DFT results

Formula & Space group & Method & Remark & Highest phonon wavenumber at q = 0 (without LO–TO splitting) [cm⁻¹] \\
\hline
BeAsP & P2$_1$, #4 & HSE & without LO-TO splitting & 629 \\
Ca$_2$Ti$_3$O$_8$ & P2/m, #10 & r²SCAN & without LO-TO splitting & 675 \\
BaPbZr$_2$O$_6$ & R3, #146 & HSE & without LO-TO splitting & 806 \\
CoAlV$_2$O$_8$ & Cm, #8 & r²SCAN & without LO-TO splitting & 978 \\
Ta2O3(C2O4)2 & C2/m & r²SCAN+rVV10 & without LO-TO splitting & 1737 \\
KAg3Se2 & C2/m & r²SCAN & without LO-TO splitting & 170 \\
BaPbHf2O6 & Fm-3m & HSE & without LO-TO splitting & 842 \\
NaMgBO$_3$ & C2/m, #12 & r²SCAN+rVV10 & without LO-TO splitting & 1305 \\